DFT results

According to r2SCAN+rVV10, butanethiol adsorbed on α-cristobalite SiO2(101) with a surface NH2 density of 4.9 nm⁻² (cell footprint 1.63 nm²) (remark: the slab has a lower form; the surface is metastable, as it has a lower form) has a shortest distance from the molecule's S to the surface's H of 2.66 Å and a sum of the Bader net atomic charges over the adsorbed molecule of 0.01 e.